According to r²SCAN, SrMo4W2S8 (P-1, triclinic) (remark: doubtful: the cells may differ in a second way, such as a distortion that only some of them made, so their differences needn't come from the stated change) has an average volume per atom of 19.4 Å³/atom.
According to HSE06, ordered Ba0.75Sr0.25 (P-6m2, hexagonal) has a DOS within ~0.4 eV of EF of 1.475 states/eV per atom.
According to PBEsol, LiCu2AgO4 (Pmm2, orthorhombic) has an average volume per atom of 11.2 Å³/atom.
According to LDA, In substituting for Sn in Mg7Sn (I4/mmm, tetragonal) (on 1 of 9 sublattice sites) (remark: doubtful: it includes the strain energy of another functional's geometry) has a substitutional energy of 0.17 eV.